Calculated properties

Q: What does LAK ΔSCF on r2SCAN geometries give for an O atom (neighbours Ga at 1.86 Å (which has 5 O), Ga at 1.88 Å (4 O), In at 2.31 Å (4 O), In at 2.42 Å (6 O); 3.77 Å from the defect) at an O vacancy (charge 0; the missing O was bonded to 3 In and 1 Zn; nearest metals In at 1.7 Å, Zn at 1.7 Å, In at 2.3 Å, In at 2.6 Å and Ga at 3.6 Å) in am-InGaZnO4 (remark: not checked against measurements; a learned potential made the glass)?
A: The O 1s chemical shift in binding energy, referenced to the average of all O sites in the defect-free film is 0.27 eV.

Q: What does HSE06 ΔSCF on r2SCAN geometries give for an O atom (neighbours In at 2.08 Å (which has 5 O), In at 2.19 Å (5 O), In at 2.21 Å (5 O), In at 2.27 Å (5 O)) in amorphous indium gallium zinc oxide with an atomic ratio of In:Ga:Zn = 10:1:1 (melt-quench model no. 1, without defects) (remark: not checked against measurements; a learned potential made the glass)?
A: The O 1s chemical shift in binding energy, referenced to the average of all O sites in the defect-free film is 0.19 eV.

Q: What does r2SCAN ΔSCF give for an O atom (neighbours Zn at 1.93 Å (which has 4 O), Zn at 2.01 Å (4 O), Zn at 2.03 Å (4 O), In at 2.11 Å (5 O)) in amorphous indium gallium zinc oxide with an atomic ratio of In:Ga:Zn = 1:1:2 (melt-quench model no. 2, without defects) (remark: not checked against measurements; a learned potential made the glass)?
A: The O 1s chemical shift in binding energy, referenced to the average of all O sites in the defect-free film is 0.27 eV.

Q: What does RPBE ΔSCF on r2SCAN+rVV10 geometries give for an O atom (bonded to H and C, and to Ta of the surface) of intact adsorbed acetic acid on distorted cubic TaN(100) without adsorbates (0.65 nm⁻² coverage) (remark: not checked against measurements; the thin slab distorts; the surface is metastable, as it has a lower form; the slab is probably too thin, so it may be 0.4 eV off; at best metastable, as a reacted form is lower)?
A: The XPS chemical shift of O 1s vs. O bonded to H and C in the free AcOH molecule, corrected by adding the adsorbate-free surface's work function is -3.28 eV.

Task: estimate the LAK ΔSCF on r2SCAN geometries result for an O atom (neighbours Zn at 2.04 Å (which has 4 O), Zn at 2.04 Å (5 O), In at 2.14 Å (6 O), In at 2.16 Å (6 O)) in amorphous In-Zn-O with In:Zn = 1:3 (melt-quench model no. 3, without defects) (remark: not checked against measurements; a learned potential made the glass).
Answer: O 1s chemical shift in binding energy, referenced to the average of all O sites in the defect-free film -0.14 eV

Task: estimate the PBEsol ΔSCF on r2SCAN+rVV10 geometries result for an O atom (in HO2; bonded to H and O, and to Zr of the surface) of reacted H2O2 (split into HO2 (on Zr) and H (on O)) on ZrO2(-111) (monoclinic, clean surface) (0.75 nm⁻² coverage) (remark: not checked against measurements; other products may be lower; less sure, as electrons probably drifted into a level that the hole pulls down).
Answer: O 1s core-electron binding energy shift (ΔCEBE) from the O with bonded neighbours H and O in H2O2 vapour -2.40 eV

Q: What does HSE06 ΔSCF on r2SCAN geometries give for an O atom (neighbours Ga at 1.82 Å (which has 4 O), Ga at 1.89 Å (4 O), Ga at 2.11 Å (5 O); 2.31 Å from the defect) at an O vacancy (charge +2; the missing O was bonded to 4 Ga; nearest metals Ga at 2.1 Å, Ga at 2.2 Å, Ga at 2.3 Å, Ga at 2.4 Å and Ga at 3.3 Å) in amorphous Ga2O3 (remark: not checked against measurements; a learned potential made the glass; without the cell's charged background, about 0.2 eV higher per unit of positive charge)?
A: The O 1s chemical shift in binding energy, referenced to the average of all O sites in the defect-free film is 0.49 eV.

Task: estimate the HSE06 ΔSCF result for an O atom (bonded to 2 Si at 1.63 to 1.65 Å with an angle of 141°; 4.1 Å from the defect's centre; 0.8 Å into the amorphous SiO2 from the interface) at a Si dangling bond (backed by three Si, a centre of the Pb family) (charge +1; 1.3 Å into the Si from the interface) in a stack of SiO2 on (111) silicon (remark: atoms' shifts narrowly missed their lab check; one small model of the interface).
Answer: XPS binding-energy shift of O 1s from the same atom's defect-free value 0.37 eV

Task: estimate the HSE06 ΔSCF on r2SCAN geometries result for a Ta-for-Hf substitution (Ta_Hf) in monoclinic hafnium dioxide (P2_1/c) (charge +1, atom: O with 1 Ta at 1.94 Å and 2 Hf at 2.12 to 2.20 Å, 1.9 Å from the defect) (remark: such values missed their lab check).
Answer: ΔE_B(O 1s) relative to the same site in the perfect lattice 0.68 eV and O 1s core-level binding energy shift relative to the average over O sites in the perfect crystal 0.42 eV

Task: estimate the HSE06 ΔSCF on r2SCAN+rVV10 geometries result for an O atom (bonded to 2 Si of the surface) of reacted O3 (split into O (on Si) and O2 (on Ge and Si)) on Si0.5Ge0.5(100)-2×1 with 1 ML of H (one on every dimer atom) (0.82 nm⁻² coverage) (remark: not checked against measurements; one random arrangement of the alloy; other products may be lower).
Answer: O 1s CLS vs. O-bonded O in gas-phase O3 -5.88 eV

Q: What does LAK ΔSCF on r2SCAN geometries give for an O atom (neighbours Ga at 1.82 Å (which has 4 O), Ga at 1.93 Å (5 O), In at 2.19 Å (5 O); 3.68 Å from the defect) at interstitial H (charge -1; as H on metal; nearest metals In at 1.8 Å, In at 2.1 Å, Zn at 2.5 Å, Ga at 2.5 Å and Zn at 3.2 Å) in amorphous indium gallium zinc oxide with an atomic ratio of In:Ga:Zn = 4:2:3 (remark: not checked against measurements; a learned potential made the glass; usually not the lowest form at this charge; without the cell's charged background, about 0.2 eV higher per unit of positive charge)?
A: The O 1s chemical shift in binding energy, referenced to the average of all O sites in the defect-free film is -0.17 eV.

Task: estimate the r2SCAN ΔSCF result for a hydroxyl's O at interstitial H (charge -1; with two electrons trapped on metals) in amorphous In-Ga-Zn oxide (In:Ga:Zn = 1:1:4) (remark: a learned potential made the glass; without the cell's charged background, about 0.2 eV higher per unit of positive charge; most sites may ionize in a larger cell; some sites aren't minima in HSE06; some sites include a lasting rearrangement of the glass; most sites are probably less stable than at charge +1).
Answer: average O 1s binding energy shift of 16 sites with respect to the O average in the defect-free film 0.98 eV, XPS binding-energy shift of O 1s from the oxygen average in the defect-free film (lowest value among 16 sites) 0.25 eV and XPS binding-energy shift of O 1s from the oxygen average in the defect-free film (highest value among 16 sites) 2.29 eV

Task: estimate the HSE06 ΔSCF on r2SCAN geometries result for an O atom (neighbours Ga at 1.81 Å (which has 4 O), In at 2.06 Å (5 O), In at 2.37 Å (6 O); 2.35 Å from the defect) at interstitial H (charge -1; as H on metal; nearest metals In at 1.8 Å, In at 2.0 Å, Ga at 2.8 Å, In at 3.0 Å and Ga at 3.1 Å) in amorphous In-Ga oxide (In:Ga = 3:1) (remark: not checked against measurements; a learned potential made the glass; usually not the lowest form at this charge; without the cell's charged background, about 0.2 eV higher per unit of positive charge).
Answer: O 1s chemical shift in binding energy, referenced to the average of all O sites in the defect-free film -0.59 eV

Task: estimate the HSE06 ΔSCF on r2SCAN geometries result for an O atom (neighbours Ga at 1.83 Å (which has 4 O), Ga at 1.86 Å (4 O), Ga at 1.94 Å (3 O); 3.0 Å from the defect) at an O vacancy (charge 0; the missing O was bonded to 1 In and 2 Ga; nearest metals Ga at 1.6 Å, Ga at 1.7 Å, In at 2.2 Å, In at 3.3 Å and Ga at 3.5 Å) in amorphous In-Ga-O with In:Ga = 1:2 (remark: not checked against measurements; a learned potential made the glass).
Answer: O 1s chemical shift in binding energy, referenced to the average of all O sites in the defect-free film 0.27 eV

Task: estimate the PBEsol ΔSCF on r2SCAN+rVV10 geometries result for an O atom (in C5H7O2; bonded to C, and to Si of the surface; O-C 1.27 Å, O-surface Si 1.92 Å) of reacted acetylacetone (enol) (split into C5H7O2 (on Si) and H (on O)) on dehydrated a-SiO2 (strained, exposed Si sites, 1.4 free OH nm⁻²) (0.69 nm⁻² coverage) (remark: not checked against measurements; one small patch, and a learned potential made the glass; the surface is metastable, as it has a lower form; other products may be lower).
Answer: chemical shift ΔE_b of the O 1s photoelectron line against C-bonded O in acetylacetone vapour 1.16 eV

Task: estimate the HSE06 ΔSCF on r2SCAN geometries result for N on O's site next to a vacancy of O in wurtzite ZnO (P63mc) (charge -1, atom: O with 4 Zn at 1.96 to 2.03 Å, 3.2 Å from the defect) (remark: such values missed their lab check).
Answer: O 1s core-level shift relative to the perfect crystal -0.66 eV

Task: estimate the HSE06 ΔSCF on r2SCAN geometries result for an O atom (neighbours Ga at 1.92 Å (which has 5 O), Zn at 1.95 Å (4 O), Zn at 2.02 Å (4 O), Zn at 2.15 Å (5 O)) in amorphous Ga-Zn-O with Ga:Zn = 1:5 (melt-quench model no. 1, without defects) (remark: not checked against measurements; a learned potential made the glass).
Answer: O 1s chemical shift in binding energy, referenced to the average of all O sites in the defect-free film 0.13 eV

Task: estimate the r2SCAN ΔSCF on r2SCAN+rVV10 geometries result for an O atom (bonded to H and C, and to Si of the surface; donating an H bond to O) of intact adsorbed hexafluoroacetylacetone (enol) on clean NiSi(010) (Pnma setting, b the shortest axis) (0.89 nm⁻² coverage) (remark: not checked against measurements; the thin slab distorts; the surface is metastable, as it has a lower form).
Answer: core-level O 1s binding-energy shift (relative to O bonded to H and C in gaseous Hhfac, after adding the adsorbate-free surface's work function) -1.99 eV, initial-state part of the O 1s shift (relative to O bonded to H and C in gaseous Hhfac, after adding the adsorbate-free surface's work function) 0.72 eV and final-state (screening) part of the O 1s shift (relative to O bonded to H and C in gaseous Hhfac, after adding the adsorbate-free surface's work function) -2.71 eV

Task: estimate the r2SCAN ΔSCF result for an O atom (neighbours Zn at 1.97 Å (which has 4 O), In at 2.17 Å (5 O), In at 2.25 Å (6 O), In at 2.33 Å (6 O)) in amorphous indium gallium zinc oxide with an atomic ratio of In:Ga:Zn = 4:1:1 (melt-quench model no. 1, without defects) (remark: not checked against measurements; a learned potential made the glass).
Answer: O 1s chemical shift in binding energy, referenced to the average of all O sites in the defect-free film -0.19 eV

Task: estimate the r2SCAN ΔSCF on r2SCAN+rVV10 geometries result for an O atom (in C9H21O6Ti; bonded to C and O; accepting an H bond from O) of the adsorbed product of the step O-Ti(OiPr)3* + O3 → O-Ti(OiPr)2(OCMe2-OOOH)* (earlier: Ti(OiPr)4 binds at O-H and loses OiPr as iPrOH) on hydroxylated anatase TiO2(001), with 4.7 terminal OH per nm² (coverage 0.78 per nm²) (remark: not checked against measurements; the real surface's full reconstruction is left out; the product may have lower forms).
Answer: O 1s CLS vs. O-bonded O in gas-phase O3 -3.53 eV, ΔBE_initial(O 1s) vs O bonded to O in gas-phase O3 -1.01 eV and O 1s final-state shift with respect to O bound to O in gas-phase O3 -2.52 eV

Q: What does HSE06 ΔSCF give for an O atom (bonded to 3 Hf at 2.05 to 2.19 Å; 5.0 Å from the defect's centre; 4.3 Å into the amorphous HfO2 from the interface) at an O vacancy (charge +2; 1.7 Å into the amorphous HfO2 from the interface) in a stack of a-HfO2/a-Al2O3 stack (remark: atoms' shifts narrowly missed their lab check; one small model of the interface; includes a wider rearrangement of the stack)?
A: The XPS binding-energy shift of O 1s from the same atom's defect-free value is 1.35 eV.

Q: What does RPBE ΔSCF on r2SCAN+rVV10 geometries give for an O atom (bonded to H and C) of intact adsorbed EtCOOH on bare Rh(111) (coverage 1.01 per nm²) (remark: not checked against measurements)?
A: The core-level O 1s binding-energy shift (relative to O bonded to H and C in gaseous EtCOOH, after adding the adsorbate-free surface's work function) is -1.85 eV.

Q: What does HSE06 ΔSCF give for an O atom (bonded to 3 Al at 1.75 to 1.87 Å; 3.0 Å from the defect's centre; 3.4 Å into the amorphous Al2O3 from the interface) at an O vacancy (charge +2; 5.4 Å into the amorphous Al2O3 from the interface) in a stack of Al2O3 (amorphous) on Ga2O3(-201) (β phase) (remark: atoms' shifts narrowly missed their lab check; one small model of the interface; the glass has partly ordered; includes a wider rearrangement of the stack; atoms move off their sites)?
A: The XPS binding-energy shift of O 1s from the same atom's defect-free value is 1.06 eV.

Task: estimate the r2SCAN ΔSCF on r2SCAN+rVV10 geometries result for an O atom (bonded to H and C; accepting an H bond from O, donating an H bond to O) of intact adsorbed acetylacetone (enol) on a-Al2O3 functionalized with OH at 7.2 groups/nm² (0.90 nm⁻² coverage) (remark: not checked against measurements; one small patch, and a learned potential made the glass; the surface is metastable, as it has a lower form).
Answer: core-level O 1s binding-energy shift (relative to O bonded to H and C in gaseous Hacac) 0.60 eV, initial-state part of the O 1s shift (relative to O bonded to H and C in gaseous Hacac) 1.49 eV and final-state (screening) part of the O 1s shift (relative to O bonded to H and C in gaseous Hacac) -0.89 eV